- substitutional Co on the Ti site at the coherent C54 TiSi2(001)/O-terminated α-quartz SiO2(0001) interface, one solute atom per 0.59 nm², matched at 1:1 surface cells, rotated by 0.1°, SiO2 strained by -2.9% and -3.4%, with a the shortest axis and c the longest: RPBE (remark: the same calculation in r2SCAN missed its lab check; an idealized interface, with no sites tried inside the SiO2; the conductor would break within itself first; the fracture surfaces are metastable; the bare oxygen-rich face may have a lower form) solute-induced change in the work of separation per solute atom in the Rice-Wang model, solute on the TiSi2 side after fracture (negative = embrittling) -0.94 eV
- clean Ge(100)-p(2×2) surface with asymmetric dimers, surface Ge atom (bonded to 3 Ge, and to O of the adsorbate; 0.5 Å below the adsorbate-free surface's top heavy atom) beside the adsorbed product of the step MoO2Cl* → MoO2* + Cl* (earlier: MoO2Cl2 dissociates at its bond to Cl), 0.78 nm⁻² coverage: r2SCAN on r2SCAN+rVV10 geometries (remark: the product may have lower forms) Bader effective charge of germanium in the ground state 0.53 e, q_Bader(Ge) with the core hole (hole charge included) 0.32 e
- clean GaAs(001)-β2(2×4), reaction 2 Sb (top layer) → Sb2(g) + a dimer vacancy (desorption of a group V dimer) at the two atoms of one dimer (bare Sb and bare Sb), the dimer is a top one, 2.55 nm² cell: rev-vdW-DF2//r2SCAN+rVV10 (remark: not checked against measurements) reaction energy with products at infinite separation 3.33 eV
- solid AlF3 (R-3c), etch reaction AlF3(s) + 2 PEt3(g) → AlF3(PEt3)2(g): rev-vdW-DF2//r2SCAN+rVV10 (remark: only r2SCAN+rVV10 has a lab check's verdict) total reaction energy per atom removed 0.65 eV